Simulation summary

Task: estimate the PBEsol result for tetragonal Ag2Ba3Mg in P4/mmm.
Answer: bulk modulus 23 GPa

Q: What does MACE-MPA-0 (machine-learned potential) give for orthorhombic BeHg2Te3 in Cmc2_1?
A: The bulk modulus is 40 GPa.

Task: estimate the PBEsol result for rhombohedral AsK4PZn in R3m.
Answer: bulk modulus 17 GPa

Q: What does MACE-MPA-0 (machine-learned potential) give for orthorhombic CaO3Pd in Cmcm?
A: The bulk modulus is 134 GPa.

Task: estimate the PET-OMAD-S (machine-learned potential) result for orthorhombic Cu5Zn6 in Immm.
Answer: bulk modulus 115 GPa

Task: estimate the HSE06 result for hexagonal GeNTi2 in P6_3/mmc.
Answer: bulk modulus 187 GPa

Task: estimate the SevenNet-0 (machine-learned potential) result for rhombohedral Cd4SeTe4Zn in R3m.
Answer: bulk modulus 36 GPa

Q: What does PET-OMat-S (machine-learned potential) give for monoclinic GeSi2Y6Zn3 in C2/m?
A: The bulk modulus is 69 GPa.

Q: What does PBEsol give for orthorhombic Co5GeMn6 in Cmmm?
A: The bulk modulus is 205 GPa.

Q: What does PBEsol give for cubic PtTi3 in Pm-3n?
A: The bulk modulus is 172 GPa.

Task: estimate the r2SCAN result for orthorhombic GeIr2SiZr2 in Pmn2_1.
Answer: bulk modulus 207 GPa

Q: What does PBEsol give for orthorhombic AuV2 in Fmmm?
A: The bulk modulus is 203 GPa.

Q: What does PET-OMAD-S (machine-learned potential) give for NbAg3 in Fm-3m?
A: The bulk modulus is 141 GPa.

Task: estimate the PBEsol result for tetragonal CaMg2NZn in P4/mmm.
Answer: bulk modulus 64 GPa

Task: estimate the PBEsol result for MnFe3Zn2Al2 in Fmmm.
Answer: bulk modulus 151 GPa

Q: What does PET-MAD-S 1.6 (machine-learned potential) give for RaF2 in Fm-3m?
A: The bulk modulus is 54 GPa.